| crystal | symmetry | case | functional | remark | result |
|---|---|---|---|---|---|
| AlIr | Pm-3m, no. 221 | chlorine at an interstitial site (Cl_i), lowest-energy site, Cl coordinated by 2 Al and 2 Ir | DFT-r2SCAN | the real crystal is probably full of vacancies, unlike this ideal one | vibrational energy ħω of Cl in the fixed host (lowest of three modes) 46 meV; vibrational energy ħω of Cl in the fixed host (middle of three modes) 56 meV; vibrational energy ħω of Cl in the fixed host (highest of three modes) 57 meV |
| RuSi | Pm-3m, no. 221 | one Cl atom captured by the Si monovacancy, 8 Ru and 6 Si around the chlorine atom | DFT-r2SCAN | - | vibrational energy ħω of Cl in the fixed host (lowest of three modes) 26 meV; vibrational energy ħω of Cl in the fixed host (middle of three modes) 26 meV; vibrational energy ħω of Cl in the fixed host (highest of three modes) 26 meV |
| Ta2N | P-31m, no. 162 | chlorine at an interstitial site (Cl_i), another low-energy site, Cl with 6 Ta and 8 N neighbors, 2.16 Å from the nearest ideal Ta lattice position | DFT-r2SCAN | - | vibrational energy ħω of Cl in the fixed host (lowest of three modes) 38 meV; vibrational energy ħω of Cl in the fixed host (middle of three modes) 38 meV; vibrational energy ħω of Cl in the fixed host (highest of three modes) 48 meV |
| ScAl3 | Pm-3m, no. 221 | chlorine at an interstitial site (Cl_i), another low-energy site, Cl with 3 Al and 1 Sc neighbors, 1.67 Å from the nearest ideal Al lattice position | DFT-r2SCAN | - | vibrational energy ħω of Cl in the fixed host (lowest of three modes) 33 meV; vibrational energy ħω of Cl in the fixed host (middle of three modes) 34 meV; vibrational energy ħω of Cl in the fixed host (highest of three modes) 34 meV |
| AlMo3 | Pm-3n, no. 223 | Cl_i migration, rate-limiting transition state for 3D diffusion, Cl with 1 Al and 3 Mo neighbors | DFT-r2SCAN | - | vibrational energy ħω of Cl in the fixed host (lower of two modes across the path) 47 meV; vibrational energy ħω of Cl in the fixed host (higher of two modes across the path) 63 meV |
| AlSc | Pm-3m, no. 221 | one Cl atom captured by the Al monovacancy, 1 Al and 4 Sc around the chlorine atom | DFT-r2SCAN | - | vibrational energy ħω of Cl in the fixed host (lowest of three modes) 22 meV; vibrational energy ħω of Cl in the fixed host (middle of three modes) 37 meV; vibrational energy ħω of Cl in the fixed host (highest of three modes) 37 meV |
| Ta | Im-3m, no. 229 | chlorine at an interstitial site (Cl_i), Cl at its preferred site, with 6 Ta in its coordination shell | DFT-r2SCAN | - | vibrational energy ħω of Cl in the fixed host (lowest of three modes) 37 meV; vibrational energy ħω of Cl in the fixed host (middle of three modes) 37 meV; vibrational energy ħω of Cl in the fixed host (highest of three modes) 65 meV |
| AlCo | Pm-3m, no. 221 | Cl_i migration, rate-limiting transition state for 3D diffusion, Cl with 2 Co and 3 Al neighbors | DFT-r2SCAN | run without spin, though r2SCAN would give the crystal moments | vibrational energy ħω of Cl in the fixed host (lower of two modes across the path) 53 meV; vibrational energy ħω of Cl in the fixed host (higher of two modes across the path) 66 meV |
| AlRh | Pm-3m, no. 221 | one Cl atom captured by the Rh monovacancy, 8 Al and 5 Rh around the chlorine atom | DFT-r2SCAN | - | vibrational energy ħω of Cl in the fixed host (lowest of three modes) 18 meV; vibrational energy ħω of Cl in the fixed host (middle of three modes) 19 meV; vibrational energy ħω of Cl in the fixed host (highest of three modes) 19 meV |
| PtAl2 | Fm-3m, No. 225 | Cl interstitial (Cl_i), alternative low-energy site, Cl kicks out a host Al atom and occupies its site, coordinated by 4 Pt and 4 Al, 0.41 Å from the nearest ideal Al position, with host Al displaced off-lattice | DFT-r2SCAN | - | vibrational energy ħω of Cl in the fixed host (lowest of three modes) 8 meV; vibrational energy ħω of Cl in the fixed host (middle of three modes) 8 meV; vibrational energy ħω of Cl in the fixed host (highest of three modes) 31 meV |